First-principles data

crystal, system, method, remark, sphere-integrated magnetic moment on the I after 24.77 fs [Bohr magnetons], sphere-integrated magnetic moment on the I after 53.92 fs [Bohr magnetons], sphere-integrated magnetic moment on the I after 88.52 fs [Bohr magnetons], sphere-integrated magnetic moment on the I after 124.4 fs [Bohr magnetons], sphere-integrated magnetic moment on the I after 178.2 fs [Bohr magnetons], sphere-integrated magnetic moment on the I after 237.99 fs [Bohr magnetons]
I/Cu(111) at a coverage of 6.1 atoms/nm², "recoil ejection of I from the surface, one trajectory with 3.1 eV imparted along the outward normal to the topmost atom, I, held to the surface by 3 I-Cu bonds, 0.66 nm² surface cell at 0 K", r2SCAN molecular dynamics, "may be off, as the trajectory didn't conserve energy well", 0.00, 0.00, 0.00, 0.00, 0.00, 0.00